At the DFT (r2SCAN) level, K3O9Rb6Rh2 (space group P1, #1) shows a volume of 20.4 Å³/atom.
At the r²SCAN+rVV10 level, Cl15Eu8F (space group P2_1/m, #11) shows a volume of 23.7 Å³/atom.
According to PBEsol+DMFT at 600 K, rubidium manganese trichloride (space group Pm-3m, #221) has a magnetic ions' share of the states at the poorer edge of the gap by DMFT, taken as 0 if there is no gap or a wide band sets it of 25 % and a mean lasting moment of the Mn atoms by DMFT of 4.9 μB.
According to DFT (r2SCAN), Pd3RbTl (space group R-3m, #166) has a formation energy of -0.02 eV/atom.